r2SCAN meta-GGA predicts that Sc2Pt2Si3 (Cmcm) has an electronic density of states N(EF) with SO coupling of 0.37 per eV per atom and an E_coh with spin-orbit coupling of 5.61 eV/atom.
r2SCAN meta-GGA predicts that Hf4AgSi4 (C2/m) has an absorption cross section per particle volume (C_abs/V) for a small sphere immersed in water, 400 to 700 nm of 13 μm²/μm³ and an absorption cross section per particle volume (C_abs/V) for a small sphere immersed in water, 700 to 1350 nm of 4.6 μm²/μm³.
r2SCAN meta-GGA gives La8ZnIn2 (C2/m) a real part of the relative permittivity at 633 nm of -8.8 and an optical dielectric constant (imaginary part, 633 nm) of 25.
r2SCAN meta-GGA predicts that MgAl2TeS6 (C2/c) has an elastic constant C44 of 31.5 GPa, an elastic constant C55 of 23.5 GPa, an elastic constant C66 of 24.7 GPa, an elastic constant C15 of -0.8 GPa, an elastic constant C25 of -3.3 GPa and an elastic constant C35 of 1.5 GPa.